DFT results

Task: estimate the DFT-r2SCAN result for YMn4Ga4Al4 (I4/mmm, No. 139).
Answer: size of the Al NMR quadrupolar coupling CQ 10.9 MHz and highest-frequency Al NQR line 2.94 MHz

Task: estimate the r2SCAN+U result for AuCrO2 (R-3m, No. 166).
Answer: size of the O NMR quadrupolar coupling CQ 3.40 MHz and highest-frequency O NQR line 1.02 MHz

Q: What does DFT-r2SCAN give for ScPd2Pt5 (I4/mmm, No. 139)?
A: The size of the Pd NMR quadrupolar coupling CQ is 12.6 MHz and the highest-frequency Pd NQR line is 3.77 MHz.

Task: estimate the DFT-r2SCAN result for SrCuAgSn2 (I-4m2).
Answer: size of the Cu NMR quadrupolar coupling CQ 2.66 MHz, highest-frequency Cu NQR line 1.33 MHz, Vzz(Ag) -1.02 ×10²¹ V/m², electric field gradient asymmetry η at the silver nucleus 0.00, Vzz(Sn) 9.09 ×10²¹ V/m² and electric field gradient asymmetry η at the tin nucleus 0.10

Task: estimate the DFT-r2SCAN result for TlRhMo2O8 (P-3m1, No. 164).
Answer: size of the Mo NMR quadrupolar coupling CQ 0.490 MHz and highest-frequency Mo NQR line 0.147 MHz

Q: What does DFT-r2SCAN give for SrPd (Pnma, No. 62)?
A: The size of the Pd NMR quadrupolar coupling CQ is 105 MHz and the highest-frequency Pd NQR line is 30.2 MHz.

Q: What does DFT-r2SCAN give for LaZrIr (P4/nmm)?
A: The size of the Zr NMR quadrupolar coupling CQ is 26.0 MHz and the highest-frequency Zr NQR line is 7.79 MHz.

Q: What does DFT-r2SCAN give for HfPdCuSi2 (I-4m2, No. 119)?
A: The size of the Cu NMR quadrupolar coupling CQ is 8.72 MHz, the highest-frequency Cu NQR line is 4.36 MHz, the Vzz(Si) is 0.49 ×10²¹ V/m² and the electric field gradient asymmetry η at the silicon nucleus is 1.

Q: What does r2SCAN+rVV10 give for Rb3Ti3P7S25 (P6_3, No. 173)?
A: The size of the Ti NMR quadrupolar coupling CQ is 8.75 MHz and the highest-frequency Ti NQR line is 1.83 MHz.

Q: What does r2SCAN+U+rVV10 give for Fr2AgMoCl6 (Fm-3m, No. 225)?
A: The size of the Cl NMR quadrupolar coupling CQ is 27.3 MHz and the highest-frequency Cl NQR line is 13.6 MHz.

Q: What does DFT-r2SCAN give for NiIr2Zn (Cm)?
A: The size of the Zn NMR quadrupolar coupling CQ is 12.1 MHz and the highest-frequency Zn NQR line is 3.55 MHz.

Q: What does DFT-r2SCAN give for Mn3InSb5 (P6/mmm)?
A: The size of the In NMR quadrupolar coupling CQ is 51.1 MHz and the highest-frequency In NQR line is 8.51 MHz.

Q: What does DFT-r2SCAN give for SrPd4CuSn2 (R-3m, No. 166)?
A: The size of the Cu NMR quadrupolar coupling CQ is 7.24 MHz, the highest-frequency Cu NQR line is 3.62 MHz, the Vzz(Sn) is 8.82 ×10²¹ V/m² and the electric field gradient asymmetry η at the tin nucleus is 0.00.

Task: estimate the DFT-r2SCAN result for MgRu2Si2 (P4/mbm, No. 127).
Answer: size of the Ru NMR quadrupolar coupling CQ 57.9 MHz, highest-frequency Ru NQR line 16.6 MHz, Vzz(Si) -2.18 ×10²¹ V/m² and electric field gradient asymmetry η at the silicon nucleus 0.89

Q: What does r2SCAN+rVV10 give for Ti2SbS6 (C2/m, No. 12)?
A: The size of the Sb NMR quadrupolar coupling CQ is 31.2 MHz and the highest-frequency Sb NQR line is 9.17 MHz.

Task: estimate the r2SCAN+rVV10 result for Tl2UO2F4 (C2/m).
Answer: size of the O NMR quadrupolar coupling CQ 0.883 MHz, highest-frequency O NQR line 0.262 MHz, Vzz(F) 3.99 ×10²¹ V/m² and electric field gradient asymmetry η at the fluorine nucleus 0.96

Q: What does r2SCAN+U give for Ba2CoO4 (Cmcm, No. 63)?
A: The size of the Co NMR quadrupolar coupling CQ is 50.3 MHz and the highest-frequency Co NQR line is 10.6 MHz.

Q: What does DFT-r2SCAN give for BaSrZrO4 (I4mm, No. 107)?
A: The size of the Sr NMR quadrupolar coupling CQ is 39.8 MHz, the highest-frequency Sr NQR line is 6.64 MHz, the Vzz(Zr) is 0.064 ×10²¹ V/m², the electric field gradient asymmetry η at the zirconium nucleus is 0.00, the size of the Zr NMR quadrupolar coupling CQ is 0.274 MHz and the highest-frequency Zr NQR line is 0.082 MHz.

Task: estimate the r2SCAN+U result for PaHfMoO6 (P-31c, No. 163).
Answer: size of the Mo NMR quadrupolar coupling CQ 0.979 MHz, highest-frequency Mo NQR line 0.294 MHz, Vzz(O) 4.26 ×10²¹ V/m², electric field gradient asymmetry η at the oxygen nucleus 0.46, size of the O NMR quadrupolar coupling CQ 2.64 MHz and highest-frequency O NQR line 0.761 MHz

Task: estimate the DFT-r2SCAN result for Cs3CaV2O8 (C2/m, No. 12).
Answer: size of the V NMR quadrupolar coupling CQ 1.03 MHz and highest-frequency V NQR line 0.216 MHz

Q: What does r2SCAN+rVV10 give for Rb4Na2BiSb (P-6m2, No. 187)?
A: The size of the Sb NMR quadrupolar coupling CQ is 17.5 MHz and the highest-frequency Sb NQR line is 5.25 MHz.

Q: What does DFT-r2SCAN give for NaHI2O6 (C2/c)?
A: The size of the H NMR quadrupolar coupling CQ is 0.040 MHz, the highest-frequency H NQR line is 0.032 MHz, the Vzz(I) is -57.1 ×10²¹ V/m², the electric field gradient asymmetry η at the iodine nucleus is 0.29, the size of the I NMR quadrupolar coupling CQ is 950 MHz and the highest-frequency I NQR line is 280 MHz.

Task: estimate the DFT-r2SCAN result for La2NiPt3Al4 (P-4m2, No. 115).
Answer: size of the Ni NMR quadrupolar coupling CQ 8.39 MHz and highest-frequency Ni NQR line 4.20 MHz

Q: What does r2SCAN+rVV10 give for AlTi4Te8 (F-43m, No. 216)?
A: The size of the Ti NMR quadrupolar coupling CQ is 16.0 MHz and the highest-frequency Ti NQR line is 3.25 MHz.

Q: What does DFT-r2SCAN give for Zr4GaSn (P4/mcc, No. 124)?
A: The size of the Ga NMR quadrupolar coupling CQ is 30.3 MHz, the highest-frequency Ga NQR line is 15.1 MHz, the Vzz(Sn) is 18.2 ×10²¹ V/m² and the electric field gradient asymmetry η at the tin nucleus is 0.00.

Task: estimate the DFT-r2SCAN result for LaMg2Pt4Al (R-3m).
Answer: size of the Mg NMR quadrupolar coupling CQ 6.43 MHz, highest-frequency Mg NQR line 1.93 MHz, Vzz(Al) -0.48 ×10²¹ V/m², electric field gradient asymmetry η at the aluminum nucleus 0.00, size of the Al NMR quadrupolar coupling CQ 1.71 MHz and highest-frequency Al NQR line 0.512 MHz

Q: What does DFT-r2SCAN give for Mg2Ni2Zn (P4/mbm, No. 127)?
A: The size of the Ni NMR quadrupolar coupling CQ is 6.20 MHz, the highest-frequency Ni NQR line is 3.15 MHz, the Vzz(Zn) is 7.16 ×10²¹ V/m², the electric field gradient asymmetry η at the zinc nucleus is 0.00, the size of the Zn NMR quadrupolar coupling CQ is 21.1 MHz and the highest-frequency Zn NQR line is 6.33 MHz.

Q: What does r2SCAN+rVV10 give for BiInS2 (P2_1/m, No. 11)?
A: The size of the In NMR quadrupolar coupling CQ is 310 MHz and the highest-frequency In NQR line is 51.0 MHz.

Task: estimate the DFT-r2SCAN result for Ca2Al2Sn2O9 (Pbcn, No. 60).
Answer: size of the Al NMR quadrupolar coupling CQ 3.49 MHz, highest-frequency Al NQR line 0.996 MHz, Vzz(Sn) 8.31 ×10²¹ V/m² and electric field gradient asymmetry η at the tin nucleus 0.87

Q: What does r2SCAN+rVV10 give for CsRbSr2As2 (P4mm, No. 99)?
A: The size of the Rb NMR quadrupolar coupling CQ is 8.26 MHz, the highest-frequency Rb NQR line is 4.13 MHz, the Vzz(Sr) is 4.22 ×10²¹ V/m², the electric field gradient asymmetry η at the strontium nucleus is 0.08, the size of the Sr NMR quadrupolar coupling CQ is 31.1 MHz and the highest-frequency Sr NQR line is 5.18 MHz.

Task: estimate the DFT-r2SCAN result for ScCoH3 (Cmcm, No. 63).
Answer: size of the Co NMR quadrupolar coupling CQ 22.9 MHz and highest-frequency Co NQR line 4.73 MHz

Task: estimate the DFT-r2SCAN result for CaMgZn10 (Pmmm, No. 47).
Answer: size of the Mg NMR quadrupolar coupling CQ 4.49 MHz and highest-frequency Mg NQR line 1.34 MHz